Calculated properties

When a P_Si center in beta-silicon nitride (space group P6₃/m) (charge state -3, off-site P (interstitial–vacancy-like), free-carrier scattering neglected, defect concentration 1×10²⁰ cm⁻³) is calculated with HSE06 (partly with r²SCAN force constants) + T-matrix and Boltzmann transport (remark: the same calculation in r2SCAN missed its lab check on dopants that give free carriers; the defect's scattering is probably a little low; this method makes the pure crystal's conductivity far too high), the average inverse relaxation time for phonon-defect scattering at 2 THz (force-constant change ΔK only) is 0.84 ns⁻¹, the average inverse relaxation time for phonon-defect scattering at 3 THz (force-constant change ΔK only) is 8.8 ns⁻¹, the average inverse relaxation time for phonon-defect scattering at 4 THz (force-constant change ΔK only) is 22 ns⁻¹, the average inverse relaxation time for phonon-defect scattering at 6 THz (force-constant change ΔK only) is 210 ns⁻¹, the average inverse relaxation time for phonon-defect scattering at 8 THz (force-constant change ΔK only) is 210 ns⁻¹ and the average inverse relaxation time for phonon-defect scattering at 12 THz (force-constant change ΔK only) is 210 ns⁻¹.

We ran HSE06 (partly with r²SCAN force constants) + T-matrix and Boltzmann transport on a Rh_Si center in zinc-blende GeSi (ordered host, 1×10²⁰ defects per cm³ in charge state 0, spin 2S = 1) (remark: the same calculation in r2SCAN missed its lab check; leaves out scattering by the defect's spin or reorientation; rough, as its electronic state depends on the k-points; the real, disordered material conducts heat much less well) and found that its average inverse relaxation time for phonon-defect scattering at 0.5 THz (force-constant change ΔK only) is 0.72 ns⁻¹, its average inverse relaxation time for phonon-defect scattering at 1 THz (force-constant change ΔK only) is 50 ns⁻¹, its average inverse relaxation time for phonon-defect scattering at 1.5 THz (force-constant change ΔK only) is 260 ns⁻¹, its average inverse relaxation time for phonon-defect scattering at 2 THz (force-constant change ΔK only) is 51 ns⁻¹, its average inverse relaxation time for phonon-defect scattering at 3 THz (force-constant change ΔK only) is 84 ns⁻¹ and its average inverse relaxation time for phonon-defect scattering at 4 THz (force-constant change ΔK only) is 82 ns⁻¹.

When a S_O center in monoclinic gallium oxide (off-site S on a threefold O site with two octahedral Ga neighbors, q = +2, 1×10²⁰ cm⁻³ defects, no phonon scattering by free carriers) is calculated with HSE06 (partly with r²SCAN force constants) + T-matrix and Boltzmann transport (remark: the same calculation in r2SCAN missed its lab check on dopants that give free carriers; the defect's scattering is probably a little low), the average inverse relaxation time for phonon-defect scattering at 1.5 THz (force-constant change ΔK only) is 4.9 ns⁻¹, the average inverse relaxation time for phonon-defect scattering at 2 THz (force-constant change ΔK only) is 22 ns⁻¹, the average inverse relaxation time for phonon-defect scattering at 3 THz (force-constant change ΔK only) is 100 ns⁻¹, the average inverse relaxation time for phonon-defect scattering at 4 THz (force-constant change ΔK only) is 130 ns⁻¹ and the average inverse relaxation time for phonon-defect scattering at 6 THz (force-constant change ΔK only) is 130 ns⁻¹.

We ran HSE06 (partly with r²SCAN force constants) + T-matrix and Boltzmann transport on a Co_In center in ZnInGaO₄ (indium gallium zinc oxide) (space group R3m) (ordered model, charge q = 0, n_def = 1×10²⁰ cm⁻³) (remark: the same calculation in r2SCAN missed its lab check; the real, disordered material conducts heat much less well) and found that its average inverse relaxation time for phonon-defect scattering at 0.5 THz (force-constant change ΔK only) is 0.0052 ns⁻¹, its average inverse relaxation time for phonon-defect scattering at 1 THz (force-constant change ΔK only) is 0.081 ns⁻¹ and its average inverse relaxation time for phonon-defect scattering at 1.5 THz (force-constant change ΔK only) is 0.42 ns⁻¹.